Q: What does r²SCAN give for tin diffusing by the vacancy mechanism in AlTi₂C [P6₃/mmc, #194] (on the Al sublattice, in a pair with one Al vacancy) (remark: this method missed its lab check)?
A: The activation energy of diffusion at a fixed vacancy concentration is 0.72 eV.

Task: estimate the PBEsol + transition-state theory with r2SCAN vibrations result for YAl₃ [P6₃/mmc, #194] (0.2 at.% Al-rich) (remark: the same calculation in r2SCAN missed its lab check on diffusion in compounds; a lower path may exist).
Answer: log₁₀ of the c-axis Y diffusivity for net mass transport (not the tracer diffusivity) in cm²/s at 100 °C -48.6, log₁₀ of the c-axis Y diffusivity for net mass transport (not the tracer diffusivity) in cm²/s at 300 °C -32.2 and log₁₀ of the c-axis Y diffusivity for net mass transport (not the tracer diffusivity) in cm²/s at 400 °C -27.7

Task: estimate the r²SCAN result for a Zn atom (bonded to 4 O; 3.41 Å from the defect) at an O vacancy (charge 0; the missing O was bonded to 1 In and 2 Zn; nearest metals Zn at 1.4 Å, Zn at 1.7 Å, In at 1.9 Å, Zn at 3.4 Å and Zn at 3.5 Å) in In-Zn-O in the amorphous phase (In:Zn at. ratio 1:1) (remark: not checked against measurements; a learned potential made the glass; with the core hole its sign may differ).
Answer: initial-state Zn 1s binding energy relative to the average for zinc in the defect-free film -0.25 eV and initial-state contribution to the Zn 1s binding energy shift, referenced to the same atom with no defect present -0.06 eV

Task: estimate the rev-vdW-DF2 result for the Zn_Ti defect 4.5 Å below the Ti(0001) surface (remark: this method missed its lab check on pure metals; magnetic, but relaxed without spin).
Answer: substitution energy E_sub (Zn on the Ti site, elemental solid reference states) -0.42 eV

Q: What does HSE06-D3(BJ)//r2SCAN+rVV10 with a ωB97M-V cluster correction give for the etch step (*Si)2(*SiBr)SiBr + H2O(g) → (*Si)2SiBr(OH) + *SiHBr (H2O breaking the Si-Si dimer bond) on Br/Si(100)-(2×1) with Br-Si-Si-Br dimers (A_cell = 1.18 nm²) (remark: r2SCAN+rVV10 missed its lab check on barriers)?
A: The activation barrier relative to the adsorbed reactants is 1.92 eV and the effective barrier (largest energy rise from an earlier to a later state along the pathway) is 1.92 eV.

Q: What does G0W0@ωB97X-D3(BJ)//ωB97X-D3(BJ) give for gaseous SnH2(NH3) (name: amminedihydridotin) (remark: not checked against measurements)?
A: The binding energy of occupied level 2 counted down from the HOMO, degenerate levels counted once is 10.0 eV, the binding energy of occupied level 3 counted down from the HOMO, degenerate levels counted once is 12.3 eV, the binding energy of occupied level 4 counted down from the HOMO, degenerate levels counted once is 15.6 eV, the binding energy of occupied level 5 counted down from the HOMO, degenerate levels counted once is 18.4 eV and the binding energy of occupied level 6 counted down from the HOMO, degenerate levels counted once is 29.4 eV.

Task: estimate the r2SCAN ΔSCF on HSE06 geometries result for an O atom (bonded to 1 Si at 1.65 Å and 2 Hf at 2.09 to 2.58 Å; 3.5 Å from the defect's centre; 0.9 Å into the amorphous SiO2 from the interface) at interstitial H (charge +1; 2.0 Å into the amorphous SiO2 from the interface) in a stack of all-amorphous Hf₀.₅Zr₀.₅O₂-on-SiO₂ stack (remark: atoms' shifts narrowly missed their lab check; one small model of the interface; includes this model's interface dipole; not converged with the cell's size).
Answer: O 1s chemical shift from the average binding energy in the bulk-like region of the amorphous Hf₀.₅Zr₀.₅O₂ in the absence of the defect 1.24 eV

Q: What does PBEsol on HSE06 geometries give for a defect pair of substitutional strontium on the hafnium site and substitutional tungsten on the hafnium site in monoclinic HfO₂ [P2₁/c, #14] (charge +1, spin 1/2, about C1 symmetry, nucleus: Hf with 7 O at 2.01 to 2.49 Å, 2.03 Å from the atom with the most spin) (remark: this charge is never the stable one)?
A: The net spin within the atom's Voronoi cell is -0.010 electrons.

Q: What does r²SCAN give for Cl at a vacancy of Ti near Ti on Al's site in Al2Ti [Cmmm] (replacing one 4j Al atom, with the a axis shorter than b) (remark: not checked against measurements)?
A: The formation energy relative to that of off-center Cl on Al's site, at the 4j Al site is -0.05 eV.

Task: estimate the r²SCAN result for interstitial chlorine (Clᵢ) diffusion in ZrSi₂ [Cmcm, #63] (kick-out ground state Cl_Si, highest-energy saddle point along [100], nearest neighbours of Cl: 2 Zr, 8 Si, Si host atoms displaced from lattice positions).
Answer: q_Bader(Cl) -0.81 e and Cl Bader volume 18.8 Å^3

Task: estimate the r2SCAN+rVV10 result for the band of the W-O stretch of O bonded to Hf and three W (mixed with the Hf-O stretch of O bonded to Hf and three W; Hf-O stretch of O bonded to Hf and two W; the highest in wavenumber of 3 such; one mode per cell) at the reacting site after the step HfCl4 → HfCl3* + Cl* on half a monolayer of O in threefold-hollow sites on W(110), 2×1 (1.1 nm² per periodic cell) (remark: not checked against measurements; the product may have lower forms).
Answer: absolute IR intensity A per cell (E-field perpendicular to the surface) 0.5 km/mol

Q: What does transition-state theory with Eckart tunneling on ωB97M-V//ωB97X-D3(BJ) give for the gas-phase oxidative-addition pathway from Mo(C₆H₆)(CO)₂ + CH₄ to MoH(C₆H₆)(CH₃)(CO)₂ (remark: this method missed its lab check on rates; part of the path wasn't followed, so the barrier may be higher; may be far slower at low pressure)?
A: The common logarithm of the high-pressure limiting rate coefficient in cm³ molecule⁻¹ s⁻¹ at 100 °C is -18.4, the common logarithm of the high-pressure limiting rate coefficient in cm³ molecule⁻¹ s⁻¹ at 200 °C is -17.2, the common logarithm of the high-pressure limiting rate coefficient in cm³ molecule⁻¹ s⁻¹ at 300 °C is -16.3 and the common logarithm of the high-pressure limiting rate coefficient in cm³ molecule⁻¹ s⁻¹ at 400 °C is -15.7.

Task: estimate the r2SCAN+rVV10 on rescaled rev-vdW-DF2 geometries result for iridium replacing one host atom in the outermost plane of the rhodium (110) surface (remark: the same calculation in rev-vdW-DF2 missed its lab check on pure metals).
Answer: substitution energy E_sub (Ir on the Rh site, elemental solid reference states) 0.26 eV and E_seg (vs. equivalent site 5.2 Å deep, negative when this site is preferred) 0.31 eV

Task: estimate the HSE06 on r2SCAN geometries result for one Mn interstitial in FSG (SiOF) with 7% F (Fermi level at the middle of the band gap) (remark: not checked against measurements; the glass is a bond-switching model; no lower charge was tried).
Answer: preferred charge state 2 e

Task: estimate the RPBE//rev-vdW-DF2 result for the transfer of one hydrogen atom from adsorbed Mo(NH₃)I₂ to the Mo/N-terminated β-Mo₂N(001) surface to leave adsorbed Mo(NH₂)I₂ (remark: the barrier may be too low, as DFT didn't follow the whole path).
Answer: ETS − EIS, with the adsorbed reactant as initial state 1.21 eV

Q: What does HISS + transition-state theory with r2SCAN prefactors give for a-In₂O₃:F_i (site average) (remark: a learned potential made the glass; not checked against measurements; a lower hop is often missed; one hop doesn't show how mobile it is)?
A: The decimal logarithm of the per-second rate for F hopping to another site over the lowest barrier, charge -1, at 100 °C is -1.5, the decimal logarithm of the per-second rate for F hopping to another site over the lowest barrier, charge -1, at 250 °C is 2.6 and the decimal logarithm of the per-second rate for F hopping to another site over the lowest barrier, charge -1, at 400 °C is 4.8.

Task: estimate the LAK ΔSCF on r2SCAN geometries result for a Ga atom (neighbours O at 1.83, 1.84 and 1.87 Å; H at 1.53 Å; nearest metal Ga at 3.01 Å; 1.53 Å from the defect) at interstitial H (charge -1; as H on metal; nearest metals Ga at 1.5 Å, Ga at 2.6 Å, Ga at 2.6 Å, Ga at 2.7 Å and Ga at 3.4 Å) in am-Ga₂O₃ (remark: not checked against measurements; a learned potential made the glass; usually not the lowest form at this charge; without the cell's charged background, about 0.2 eV higher per unit of positive charge).
Answer: EB(Ga 2p) − ⟨EB(Ga 2p, defect-free film)⟩ -0.70 eV

Q: What does RPBE//rev-vdW-DF2 give for the reaction Ni(CH2CHCH2)(Cp)* → Ni(CH2CHCH2)* + (Cp)* on Ni/Si-terminated NiSi(010) (axes b < a < c)?
A: The transition-state energy referenced to the vapour-phase reactant is -0.46 eV.

Q: What does r2SCAN+rVV10 give for Zn/Si co-doped rocksalt Al₀.₆₇Sc₀.₃₃N with 2.08% Zn and 2.08% Si on the cation sites (relaxed lattice parameters and positions (zero stress), one Al₃₀Sc₁₆SiZnN₄₈ SQS, no configurational averaging)?
A: The Al effective coordination number is 5.8, the mean bond distance of Al to its bonded neighbours is 2.067 angstrom, the Sc effective coordination number is 5.9, the mean bond distance of Sc to its bonded neighbours is 2.162 angstrom, the Zn effective coordination number is 5.8 and the mean bond distance of Zn to its bonded neighbours is 2.165 angstrom.

Q: What does HSE give for substitutional vanadium on the titanium site in anatase TiO₂ (charge +2, spin 1/2, about C1 symmetry, nucleus: Ti with 6 O at 1.84 to 2.07 Å, 2.07 Å from the atom with the most spin) (remark: hardly checked against measurements for such a metal; a lower, rearranged state exists)?
A: The smallest-magnitude principal value of the ⁴⁷Ti hyperfine tensor is 2.79 MHz, the intermediate-magnitude principal value of the ⁴⁷Ti hyperfine tensor is 3.34 MHz, the principal titanium-47 hyperfine parameter of greatest magnitude is 3.38 MHz and the core-polarization contribution to the ⁴⁷Ti isotropic hyperfine coupling is -1.21 MHz.

Task: estimate the r²SCAN result for AlSb:Si (F-43m, [Si] = 1.1×10²¹ cm⁻³, 6.25% of the Al sublattice) (periodically arranged neutral dopants, cell fixed to the undoped r2SCAN+rVV10 one) (remark: not checked against measurements).
Answer: average relative lattice constant change expected on relaxing the supercell -0.036 %, fractional lattice constant change divided by dopant number density -0.34 Å^3 and computed bandgap shift caused solely by the dopants' lattice strain -0.001 eV

Task: estimate the GGA-PBEsol result for the band of the O-H stretch of weakly hydrogen-bonded OH bonded to Si (the lower in wavenumber of 2 such; 2 modes per cell) at the reacting site before the step Ru(chd)(CO)3 → Ru(chd)(CO)2* + CO (chd = 1,3-cyclohexadiene) on (101) surface of α-cristobalite SiO₂ with 4.9 Q³ silanols/nm² (1.6 nm² per periodic cell) (remark: not checked against measurements).
Answer: absolute IR intensity A per cell (E-field perpendicular to the surface) 27 km/mol

Task: estimate the PBE0-D3(BJ)//ωB97X-D3(BJ) result for gaseous SbCl2(OtBu) (name: (tert-butoxo)dichloroantimony) (remark: not checked against measurements; the ion is at best metastable).
Answer: adiabatic ionisation energy 9.18 eV

Q: What does GGA-PBEsol give for perovskite-phase SrHfO₃ with 1 lanthanum and 1 sodium co-substituted for strontium in every 8 formula units (configuration: lowest-energy found, stress: none, space group: Pm, axes: pseudocubic (a ≤ b ≤ c)) (remark: not checked against measurements)?
A: The cell length a is 4.060 angstrom, the lattice parameter b is 4.062 angstrom, the unit-cell dimension c is 4.066 angstrom, the V/f.u. is 67.04 Å^3, the mean bridging-anion bond angle between neighbouring octahedra is 155.2 deg and the max. cell-angle deviation from 90° is 0.5 deg.